DFT results

crystal, symmetry, case, functional, remark, surface energy γ [J m-2]
half-Heusler ThPtSn (3 1 0) surface, -, -, r2SCAN meta-GGA, -, 1.4
Zn2OSe, I-42d, (101) surface, r2SCAN meta-GGA, -, 0.7
K2Pt8Ge, Amm2, (160) surface, DFT (PBEsol), -, 1.2
HgZnBe2Te4, I-4, (001) surface, r2SCAN meta-GGA, -, 0.4
orthorhombic Mg4CdV3F16 (0 1 0) surface, Imm2, -, r2SCAN+U, -, 0.7
Mg2Hf4TiNbN8, I4/mmm, (001) surface, r2SCAN meta-GGA, -, 1.5
tetragonal CsBaCaH3S (1 1 2) surface, I4mm, -, r2SCAN meta-GGA, -, 0.4
trigonal Fe2Co (10-13) surface, P-3m1, -, r2SCAN meta-GGA, -, 2.8
Y2Mg2Si2Te, P63/mmc, (0001) surface, r2SCAN+rVV10, -, 0.9
triclinic Zr6VBr11 (1 -1 0) surface, P-1, -, r2SCAN+rVV10, -, 0.2
rhombohedral Zn3(BO3)2 (10-14) surface, R-3c, -, r2SCAN meta-GGA, perhaps lowered by a distortion, 0.5
orthorhombic YAlO3 (0 1 2) surface, Pnma, -, r2SCAN meta-GGA, -, 1.8
hexagonal Tl2Zr4Te5 (0001) surface, P6_3/mmc, -, r2SCAN+rVV10, -, 0.3
BaCoGa6, P4/mmm, "(210) surface, no spin", DFT (PBEsol), -, 0.9
orthorhombic HfAs2 (0 0 1) surface, Pnma, -, r2SCAN meta-GGA, -, 1.1
orthorhombic Sr2Ni2SiP (1 0 0) surface, Cmc2_1, without spin polarization, r2SCAN meta-GGA, -, 0.7